Calculated properties

formula; symmetry; method; result
Ga3B2P5; Imm2; DFT-HSE06; highest zone-centre vibration of the computed cell 712.8 cm⁻¹
Co₃NiMn₄; Im-3m, #229; MEAM (force field); "highest zone-centre vibration of the computed cell 282.0 cm⁻¹; energy of mixing from NiMn and CoMn in the Pm-3m structure 17.72 meV/atom"
rocksalt HgO; -; PET-OMAD-S (machine-learned potential); highest zone-centre vibration of the computed cell 319.9 cm⁻¹
SnSTe; P2₁/c, #14; r2SCAN+D3(BJ); highest zone-centre vibration of the computed cell 360.2 cm⁻¹
Rb₂P₅N; Fmmm, #69; PET-OMat-S+D3(BJ) (machine-learned potential); highest zone-centre vibration of the computed cell 1258 cm⁻¹
SiSe₂; P-3m1, #164; rVV10; highest zone-centre vibration of the computed cell 435.6 cm⁻¹
Ca₂SbN₃; C2/c, #15; DFT-PBEsol; highest zone-centre vibration of the computed cell 644.2 cm⁻¹
KLiTa₂O₆; Fm-3m, #225; DFT-r2SCAN; highest zone-centre vibration of the computed cell 966.1 cm⁻¹